First-principles data

Cd3BiNAs2 in P-6m2, #187, at 3 GPa | GGA-PBE | volume 26.1 Å³/atom
InGa3SeS3 in P3m1, -1% uniaxial strain along [0001] | optB88-vdW | calculated band gap 0.73 eV
Sn2MgO3 in P4/nmm, #129 | HSE06@PBE | calculated band gap 1.80 eV
RuIrSi4 in R-3m, #166, at 2.5 GPa | GGA-PBEsol | lattice constant a 3.806 Å | lattice constant c 21.18 Å | density 7.604 g/cm³ | mean distance to the nearest neighbour 2.442 Å | mean distance from the Ir site to its 8 nearest neighbours 2.457 Å
Mo2S3Se, sheet, -1.5% uniaxial strain along a shortest lattice vector | r²SCAN (remark: doubtful) | hole mass (harmonic mean over directions) 0.574 m_e
Ti3Co3SnSi2 in P-62m, #189 | SCAN (remark: doubtful: it includes the strain energy of another functional's geometry) | energy of formation -0.59 eV/atom
B2 MgAg in Pm-3m, -1.5% biaxial strain in the (001) plane | TPSS | density of states within about 0.2 eV of the Fermi level 0.278 states/eV per atom | mean Fermi velocity 12.68 10⁵ m/s | energy relative to the unstrained cell 2.212 meV/atom | mean in-plane stress, positive in tension -1.299 GPa
GeS, sheet, on the lattice of GeSe | HSE06@PBE | calculated smallest direct gap 2.137 eV